Computed values

With r2SCAN meta-GGA, we obtain for NaGeSbO5 [C2/c] a max(⟨me*⟩, ⟨mh*⟩) of 3.20 m_0 and an electron–hole mass asymmetry (larger mean mass divided by smaller) of 8.32. With r2SCAN meta-GGA, we obtain for Tl2BaO4 [Pnma] a max(⟨me*⟩, ⟨mh*⟩) of 3.78 m_0. Calculations on Rb2SeCl6 [Fm-3m] with r2SCAN+rVV10 yield a max(⟨me*⟩, ⟨mh*⟩) of 2.27 m_0 and an electron–hole mass asymmetry (larger mean mass divided by smaller) of 4.12. Calculations on TlTaS3 [Pnma] with r2SCAN meta-GGA yield a max(⟨me*⟩, ⟨mh*⟩) of 1.27 m_0. With r2SCAN+rVV10, we obtain for BaPbS2 [P4/mmm] a max(⟨me*⟩, ⟨mh*⟩) of 0.25 m_0. Calculations on LiGeBr3 [R3c] with r2SCAN+rVV10 yield a max(⟨me*⟩, ⟨mh*⟩) of 0.98 m_0 and an electron–hole mass asymmetry (larger mean mass divided by smaller) of 1.28. Calculations on Ga3P3Se2S10 [P1] with r2SCAN+rVV10 yield a max(⟨me*⟩, ⟨mh*⟩) of 1.67 m_0 and an electron–hole mass asymmetry (larger mean mass divided by smaller) of 1.83. Calculations on cesium zirconate (Cs2ZrO3) [Cmcm] with r2SCAN+rVV10 yield a max(⟨me*⟩, ⟨mh*⟩) of 3.74 m_0 and an electron–hole mass asymmetry (larger mean mass divided by smaller) of 4.07. With r2SCAN+rVV10, we obtain for tungsten oxytetrabromide (WOBr4) [I4] a max(⟨me*⟩, ⟨mh*⟩) of 2.95 m_0. Calculations on strontium disulfide (SrS2) [I4/mcm] with r2SCAN meta-GGA yield a max(⟨me*⟩, ⟨mh*⟩) of 0.57 m_0.